Simulation summary

At the PBEsol ΔSCF on r²SCAN+rVV10 geometries level, a Xe atom (no bond to the surface) of reacted XeF2 (split into Xe (with no bond to the surface) and 2 × F (on Si)) on clean, dimerized Si0.5Ge0.5(100) with p(2x2) dimer buckling (adsorbate coverage of 0.82 per nm²) (remark: its lab check passed, but had no case like this; one random arrangement of the alloy; other products may be lower) shows a Xe 3d5/2 core-level binding energy (CLBE, from the surface's pre-adsorption vacuum level, aligned to one measured peak) of 675.15 eV.